Simulation summary

We ran MS1 on the PScSr(1 0 0) surface (P4/nmm, No. 129) (4.2 Å thin film) (remark: doubtful: it includes the strain energy of another functional's geometry) and found that its specific surface energy is 0.72 J m⁻².
We ran HSE06 on the Pd5Rh(1 0 1) surface (P4/mmm, No. 123) (8.0 Å thin film) (remark: doubtful: it includes the strain energy of another functional's geometry) and found that its specific surface energy is 1.69 J m⁻².
When the KNaRbSb(10-10) surface (P-3m1, No. 164) (9.7 Å thin film) is calculated with MS1 (remark: doubtful: it includes the strain energy of another functional's geometry), the specific surface energy is 0.40 J m⁻².
We ran optB86b-vdW on the Rh5SiZn4(1 0 1) surface (P4/mmm, No. 123) (11.6 Å thin film) (remark: doubtful: it includes the strain energy of another functional's geometry) and found that its specific surface energy is 2.34 J m⁻².
We ran optB88-vdW on the AlGePt4Sc2(0 1 0) surface (Amm2, No. 38) (7.0 Å thin film) (remark: doubtful: it includes the strain energy of another functional's geometry) and found that its specific surface energy is 1.80 J m⁻².
When the AlGaLaZn2(0 1 0) surface (Imm2, No. 44) (10.5 Å thin film) is calculated with PET-MAD-S 1.6 (machine-learned potential), the specific surface energy is 1.24 J m⁻².
We ran HSE06 on the (001) surface of KCl2 (C2/m) (8.8 Å film) and found that its specific surface energy is 0.19 J m⁻².
We ran r2SCAN on the AgCuMg(0 0 1) surface (P4/nmm, No. 129) (10.0 Å thin film) and found that its specific surface energy is 1.06 J m⁻².
We ran rev-vdW-DF2 on the La2PtSe(11-20) surface (P6_3/mmc, No. 194) (10.3 Å thin film) (remark: doubtful: it includes the strain energy of another functional's geometry) and found that its specific surface energy is 1.08 J m⁻².
When the (100) surface of Sc5AsSe4 (Immm) (5.7 Å film) is calculated with PBEsol, the specific surface energy is 1.07 J m⁻².
We ran HISS on the In3Sn(1 1 1) surface (Pm-3m, No. 221) (13.6 Å thin film) (remark: doubtful: it includes the strain energy of another functional's geometry) and found that its specific surface energy is 0.42 J m⁻².
We ran MACE-MPA-0 (machine-learned potential) on the Ga2Nb2Ti(1 0 1) surface (P4/mbm, No. 127) (12.4 Å thin film) and found that its specific surface energy is 2.08 J m⁻².
When the (010) surface of Si2GeN4 (P21/m) (7.4 Å film) is calculated with rSCAN (remark: doubtful: it includes the strain energy of another functional's geometry), the specific surface energy is 2.75 J m⁻².
We ran MACE-MPA-0 (machine-learned potential) on the AgIn4(1 1 0) surface (I4/mmm, No. 139) (7.0 Å thin film) and found that its specific surface energy is 0.40 J m⁻².
We ran MACE-MPA-0 (machine-learned potential) on the Cu2KNaTe2(11-20) surface (P-3m1, No. 164) (11.0 Å thin film) and found that its specific surface energy is 0.36 J m⁻².
We ran HSE06 on the (010) surface of Ba2CN2Br2 (C2/m) (4.6 Å film) and found that its specific surface energy is 0.27 J m⁻².
We ran vdW-DF3-opt2 on the In3Zn2(1 0 0) surface (P4/mbm, No. 127) (10.8 Å thin film) (remark: doubtful: it includes the strain energy of another functional's geometry) and found that its specific surface energy is 0.63 J m⁻².
We ran HSE06 on the CuOY3(1 0 0) surface (Cmcm, No. 63) (3.6 Å thin film) (remark: doubtful: it includes the strain energy of another functional's geometry) and found that its specific surface energy is 0.93 J m⁻².
We ran r2SCAN on the Au2IrMg3(1 1 0) surface (P4/mmm, No. 123) (6.6 Å thin film) and found that its specific surface energy is 1.28 J m⁻².
When the BaSr2Zn(1 1 0) surface (P4mm, No. 99) (11.4 Å thin film) is calculated with SCAN+rVV10 (remark: doubtful: it includes the strain energy of another functional's geometry), the specific surface energy is 0.50 J m⁻².
When the N6TaTi2Zr3(0 1 0) surface (C2/m, No. 12) (9.4 Å thin film) is calculated with HSE06 (remark: doubtful: it includes the strain energy of another functional's geometry), the specific surface energy is 2.48 J m⁻².
When the ordered Cd0.5Zn0.5S(1 0 0) surface (P-4m2, No. 115) (5.9 Å thin film) is calculated with r2SCAN+SOC (remark: doubtful: it includes the strain energy of another functional's geometry), the specific surface energy is 0.53 J m⁻².
When the (110) surface of ScAg4 (I4/m) (13.8 Å film) is calculated with PBEsol, the specific surface energy is 1.48 J m⁻².
We ran r2SCAN on the (11-20) surface of BaLaAu4 (P6/mmm) (9.5 Å film) and found that its specific surface energy is 0.86 J m⁻².
We ran MS-B86bl on the MoPt4Rh4(1 0 0) surface (I4/mmm, No. 139) (8.2 Å thin film) (remark: doubtful: it includes the strain energy of another functional's geometry) and found that its specific surface energy is 2.60 J m⁻².
We ran r2SCAN+D3(BJ) on the (0 0 1) surface of calcium fluorotitanate (CaTiF6) (Fm-3m, No. 225) (12.3 Å thin film) and found that its specific surface energy is 0.38 J m⁻².
We ran r2SCAN on the PtV7(1 0 0) surface (I4/mmm, No. 139) (6.3 Å thin film) and found that its specific surface energy is 2.88 J m⁻².
We ran PBEsol on the LaNi3Si2(10-10) surface (P6_3/mmc, No. 194) (3.4 Å thin film) and found that its specific surface energy is 2.04 J m⁻².
When the Ag2Ba3Sn2(0 1 0) surface (C2/m, No. 12) (9.9 Å thin film) is calculated with PBEsol, the specific surface energy is 0.63 J m⁻².
We ran MACE-MPA-0 (machine-learned potential) on the AgInSn(11-20) surface (R3m, No. 160) (8.4 Å thin film) and found that its specific surface energy is 0.30 J m⁻².
When the GeHgK2Se4(1 0 0) surface (I-42m, No. 121) (4.0 Å thin film) is calculated with HISS (remark: doubtful: it includes the strain energy of another functional's geometry), the specific surface energy is 0.22 J m⁻².
We ran PBEsol on the (10-11) surface of potassium trifluorostannate(II) (KSnF3) (R-3, No. 148) (21.4 Å thin film) and found that its specific surface energy is 0.26 J m⁻².